In3Ga5Te2Se2S4 in P3m1 by PBE+D3(BJ) (remark: doubtful: the cell and its end members may not have kept one structure) → energy of mixing from In4TeSeS2 and Ga4TeSeS2 in the P3m1 structure 27.59 meV/atom
Ga3In5Te2Se2S4 in P3m1 by PET-OMAD-S+D3(BJ) (machine-learned potential) (remark: doubtful: the cell and its end members may not have kept one structure) → energy of mixing from In4TeSeS2 and Ga4TeSeS2 in the P3m1 structure 15.86 meV/atom